Computed values

| formula | symmetry | theory | result |
|---|---|---|---|
| orthorhombic SO2 (sulfurous anhydride) | Ama2 | DFT-HSE06 | computed bandgap 5.9 eV |
| tetragonal ordered LiGa0.5Al0.5O2 | I-4 | DFT-PBEsol | effective mass of electrons 0.43 m₀ |
| hexagonal V3Cu4 | P6/mmm | DFT-HSE06 | lowest optical phonon frequency at Γ (imaginary shown as negative) 106.2 1/cm |
| orthorhombic Zr2AlN3 | Immm | DFT-PBEsol | cell volume per atom 11 Å³/atom |